Calculated properties

Task: estimate the r²SCAN+D3(BJ) result for AcSeBr (P4/nmm).
Answer: relative permittivity ε$_{r}$ (electronic contribution, averaged over directions) 4.717, long-wavelength refractive index n$_{∞}$ averaged over polarisation directions 2.172 and birefringence (n$_{e}$ − n$_{o}$) -0.123

Task: estimate the r²SCAN+D3(BJ)-ATM result for AgGaCl$_{3}$Br (P1).
Answer: relative permittivity ε$_{r}$ (electronic contribution, averaged over directions) 2.894 and long-wavelength refractive index n$_{∞}$ averaged over polarisation directions 1.701